MgRhTi(001) slab (P4/nmm, No. 129) by RPA, on RPBE's structures => ΔE_ads of OH at the RPA level -1.30 eV, adsorption energy ΔE_ads of O at the random-phase approximation (RPA) level -1.58 eV, RPA adsorption energy of O relative to that of OH -0.28 eV
In₃Zr(112) slab (I4/mmm, No. 139), sites: 1 by RPA, on RPBE's structures => ΔE_ads of OH at the RPA level -1.45 eV
Ag₆HgIn(100) slab (Amm2, No. 38) by RPA, on RPBE's structures (remark: relaxed again into space group P-6m2, with a volume 8% larger than its try's) => ΔE_ads of OH at the RPA level 0.33 eV
β-GaNi(110) slab by RPA, on RPBE's structures => ΔE_ads of OH at the RPA level 0.14 eV